Compound	Symmetry	Case	Functional	Remark	Result
hexagonal niobium diboride	P6/mmm	substitutional Mn impurity at the Nb site (MnNb)	optB86b-vdW on r2SCAN geometries	not checked against measurements	solution energy of Mn relative to bulk Mn and bulk Nb 1.50 eV
tetragonal tantalum nitride (Ta4N3)	I4/mmm	W in an interstitial position (W_{i}), vacancy-ordered rock-salt structure	optB86b-vdW on r2SCAN geometries	not checked against measurements	heat of solution of W from bulk tungsten 8.80 eV
WSi2	I4/mmm	Zr on Si's site, rich limits set by the pure elements or spontaneous vacancies, ignoring other compounds	r²SCAN	not checked against measurements; may not be converged with the cell's size	defect formation energy of dissolved Zr, W-rich chemical potentials, bulk Zr reference 1.89 eV; defect formation energy of dissolved Zr, Si-rich chemical potentials, bulk Zr reference 2.36 eV
Ni3Si	Pm-3m	Be on Ni's site, rich limits set by the pure elements or spontaneous vacancies, ignoring other compounds	RPBE on r2SCAN geometries	not checked against measurements	defect formation energy of dissolved Be, Ni-rich chemical potentials, bulk Be reference -0.25 eV; defect formation energy of dissolved Be, Si-rich chemical potentials, bulk Be reference -0.81 eV
tetragonal intermetallic Ru2Al3	I4/mmm	one B atom captured by the Ru monovacancy, B (neighbours: 4 Ru, 1 Al), one Al shifted to an Ru site, energy incl. vacancy formation, B referenced to its α-rhombohedral phase, removed Ru to the pure element	r2SCAN+rVV10 on rescaled r2SCAN geometries	not checked against measurements	E_sol (no ZPE) 2.36 eV
cubic elemental silver	Fm-3m	C in an interstitial position (C_{i}), C at the most stable site, with 6 Ag neighbors, diamond reference	RPBE on rescaled r2SCAN geometries	the same calculation in r2SCAN missed its lab check on heats of solution	E_sol (no ZPE) 4.01 eV
hexagonal vanadium aluminium carbide	P63/mmc	In in an interstitial position (In_{i})	optB86b-vdW on r2SCAN geometries	not checked against measurements; it pushes an atom of Al off its site	heat of solution of In from bulk indium 4.21 eV
cubic intermetallic ScAl	Pm-3m	one S atom captured by the Al monovacancy, S with 1 Al and 4 Sc neighbors, incl. Al vacancy formation, μ_S from H2S with H2 as product, μ_Al from pure Al	PBEsol on rescaled r2SCAN geometries	not checked against measurements	E_sol (no ZPE) -0.25 eV; energy of solution corrected for zero-point vibrations using r2SCAN frequencies -0.33 eV
an extra Ti atom in amorphous Ru50Ti50	-	relaxed from the largest voids, mean over sites	PBEsol on r2SCAN geometries	not checked against measurements; a learned potential made the glass	insertion energy relative to bulk Ti -0.53 eV; E_sol(TS) of the lowest-barrier hop, ref. bulk Ti 0.87 eV
tetragonal iridium dioxide	P42/mnm	substitutional Au impurity at the O site (AuO), Δμi ≤ 0 and vacancy E_f ≥ 0 as the only bounds on the rich limits, no limits from other compounds	r²SCAN	not checked against measurements	defect formation energy of dissolved Au, Ir-rich chemical potentials, bulk Au reference 5.76 eV; defect formation energy of dissolved Au, O-rich chemical potentials, bulk Au reference 7.19 eV
hexagonal tantalum mononitride	P-62m	one Ar atom captured by the N monovacancy, Ar neighbors: 5 Ta + 4 N, incl. vacancy formation energy, μ(Ar) from Ar(g), μ(N) from elemental N	r²SCAN	not checked against measurements	E_sol (no ZPE) 14.89 eV; dissolution energy including zero-point vibrational energy 14.95 eV
BSG dielectric containing four boron atoms per 15 silicon atoms (represented by Si30B8O72)	-	one triplet O2 molecule, lowest-energy interstitial site of one cell, centre 3.13 Å from the nearest pristine host atom, shortest contact with the host O···B 3.00 Å	rev-vdW-DF2 on r2SCAN+rVV10 geometries	not checked against measurements; the glass is a bond-switching model; the search can miss sites where the gas takes an electron or reacts	ΔE_sol (free gas → dissolved state, negative if exothermic) -0.25 eV